Calculated properties

| formula | space group | method | remark | ΔE_mix vs. P3m1 Ga5Al3N3As5 and P3m1 Ga5Al3N3Sb5 [meV per atom] |
|---|---|---|---|---|
| Ga5Al3N3Sb4As | P3m1 | DFT-PBE | doubtful: it includes the strain energy of another functional's geometry | 12.43 |